With r2SCAN, we obtain for La4Zn3In (R-3m) a G-modulus of 21.9 GPa, a Young's modulus of 57.0 GPa, a Poisson's ratio of 0.30, a ρ of 6.50 g cm⁻³, a B of 47.6 GPa and a universal anisotropic index of 1.2.

Calculations on Sr2LaTaN4 (Pmn21) with r2SCAN yield a VB1–VB2 splitting of 0.14 eV.

Calculations on Pd5Zn2Si (Pbam) with r2SCAN (remark: metallic, and in good metals electrons carry most of the heat) yield a ratio of bulk modulus to shear modulus of 2.95, a longitudinal wave velocity of 4.89 km s⁻¹, a shear wave velocity of 2.36 km s⁻¹, an average acoustic velocity of 2.66 km s⁻¹, a Debye temperature of 328 K and a minimum lattice contribution to the thermal conductivity of 0.92 W m⁻¹ K⁻¹.

With r2SCAN, we obtain for Na2Pb(SeO4)2 (R-3m) an atomic volume of 13.7 Å3/atom.

With r2SCAN, we obtain for YMg₂Pd₅ (I4/mmm, No. 139) a heat of formation of -0.78 eV per atom.

With r2SCAN, we obtain for HfTa₂Si (Cmcm, No. 63) a hafnium 5d density of states at the Fermi energy per eV per hafnium atom of 0.47, a tantalum 5d density of states at the Fermi energy per eV per tantalum atom of 0.73 and a silicon 3p density of states at the Fermi energy per eV per silicon atom of 0.075.

With r²SCAN + spin-orbit coupling, we obtain for AgBiS₂ (R3̄m, No. 166) a valence-band spin splitting Δv of 0.00 meV, a spin-splitting parameter α of the valence band of 0.00 eV Å, a conduction band spin-splitting energy of 0.00 meV and a SOC-induced spin-splitting parameter α (conduction band) of 0.00 eV Å.

With r²SCAN+rVV10, we obtain for Cs₂CoCrS₄ (Fddd, No. 70) an electron DOS mass mde of 4.8 m_e, an effective DOS Nc (T = 300 K) of 2.6e+20 cm⁻³, a gap to the next-higher conduction band in the same spin channel of 0.00 eV, an energy separation to the opposite-spin conduction band minimum of 1.16 eV, a mh of 2.9 m_e and a valence-band density-of-states effective mass of 4.0 m_e.